According to r2SCAN meta-GGA, a Ga atom (bonded to 4 O; 3.63 Å from the defect) at interstitial H (charge -1; as H on metal; nearest metals In at 1.8 Å, In at 2.8 Å, Ga at 3.0 Å, Zn at 3.2 Å and In at 3.3 Å) in amorphous InGaZnO4 of low density (5.24 g/cm³) (remark: not checked against measurements; a learned potential made the glass; usually not the lowest form at this charge; includes a lasting rearrangement of the glass; without the cell's charged background, about 0.2 eV higher per unit of positive charge; with the core hole its sign may differ) has an initial-state chemical shift of the Ga 1s binding energy from its mean in the defect-free film of 0.12 eV and an initial-state ΔBE(Ga 1s) vs. the same atom without the defect of 0.05 eV.